DFT results

DFT (PBE) run on CuAlNCl [P3m1, No. 156], (11-20) face, slab thickness = 8.1 Å finished: valence band maximum below the vacuum level = 5.17 eV
DFT (PBE) run on MoMn2Si [Fm-3m, No. 225], Mn(Si)⁰ center, supercell size: 32 atoms, reference: pure elements (remark: doubtful: it includes the strain energy of another functional's geometry) finished: energy of formation = 1.12 eV
PET-OMAD-S (machine-learned potential) run on HfZr2N3 [P-3m1, No. 164] finished: G_VRH = 142.0 GPa, VRH-averaged elastic modulus E = 358.3 GPa, stiffness matrix element C11 = 428.5 GPa, stiffness matrix element C12 = 139.2 GPa, stiffness matrix element C13 = 185.0 GPa, stiffness matrix element C33 = 381.2 GPa
DFT (PBE) run on W4Re [R-3m, No. 166] finished: DOS within ~0.2 eV of EF = 0.653 states/eV per atom
SevenNet-l3i5 (machine-learned potential) run on Al2S3 [R-3c, No. 167], v(Al)⁰ center, 30-atom host supercell, S-rich regime finished: energy of formation = 2.35 eV
DFT (PBE) run on Ge3Si3N8 [C2, No. 5], B(Si) center (site 2 of 2), 1/6 substitution finished: net spin magnetization integrated over the cell = 1 μB, maximum local spin moment = 0.089 μB
DFT (r2SCAN) run on InAlGa3Sb5 [Pm, No. 6] (remark: doubtful: it includes the strain energy of another functional's geometry) finished: energy of mixing ΔE_mix (reference states: InGa4Sb5 and InAl4Sb5, both in space group R3m) = 0.899 meV atom⁻¹
DFT (PBE) run on Mg2ZnO3 [Immm, No. 71], As(O) center (site 1 of 2), with 6.67% arsenic finished: theoretical largest energy gap near the Fermi level = 0.965 eV, theoretical HOMO-LUMO energy gap ΔEHL = 0.081 eV